First-principles data

crystal	symmetry	case	functional	result
AgIn2Te3I	P1	-	PBEsol	a-axis lattice constant 4.443 angstrom; b lattice parameter 7.622 angstrom; lattice constant c 7.818 angstrom
ScHfAs	P4/nmm	-	r2SCAN	a-axis lattice constant 3.995 angstrom; lattice constant c 7.469 angstrom; density ρ 8.312 g/cm³; average nearest-neighbour interatomic distance 2.785 angstrom; mean As–neighbor distance (9 nearest neighbors) 2.863 angstrom
RbInAs	C2/m	Si substituting for In, 1 in 12	r2SCAN	a-axis lattice constant 11.27 angstrom; b lattice parameter 4.455 angstrom; lattice constant c 8.069 angstrom; ⟨dNN⟩ (dopant site, 4-fold coordination) 2.575 angstrom; volume change per atom -0.356 %
BaY2O4 (barium yttrium oxide)	Cmcm, #63	Sc-on-Ba substitution (Sc_{Ba}), sublattice concentration 1/4	r2SCAN	a-axis lattice constant 3.401 angstrom; b lattice parameter 11.12 angstrom; lattice constant c 11.21 angstrom; ⟨dNN⟩ (dopant site, 6-fold coordination) 2.399 angstrom; volume change per atom -4.162 %
ordered InAs0.75Sb0.25	Pmm2, #25	Sn-on-As substitution (Sn_{As}) (site 2 of 2), sublattice concentration 1/12	r2SCAN	a-axis lattice constant 4.428 angstrom; b lattice parameter 8.823 angstrom; lattice constant c 6.263 angstrom; ⟨dNN⟩ (dopant site, 4-fold coordination) 2.767 angstrom; volume change per atom 1.450 %
V3Ta2Hf2C7	R-3m, #166	Zr-on-Ta substitution (Zr_{Ta}), 16.7% Zr-doped	r2SCAN	a-axis lattice constant 3.125 angstrom; lattice constant c 52.86 angstrom; ⟨dNN⟩ (dopant site, 6-fold coordination) 2.265 angstrom; volume change per atom 0.770 %
1T-platinum diselenide	P-3m1, #164	Au-on-Pt substitution (Au_{Pt}), sublattice concentration 1/9	r²SCAN+D3(BJ)	a-axis lattice constant 3.761 angstrom; lattice constant c 5.029 angstrom; ⟨dNN⟩ (dopant site, 6-fold coordination) 2.614 angstrom; volume change per atom -2.257 %
Sn4As3S	Cmmm, #65	-	r2SCAN	a-axis lattice constant 8.098 angstrom; b lattice parameter 11.55 angstrom; lattice constant c 4.073 angstrom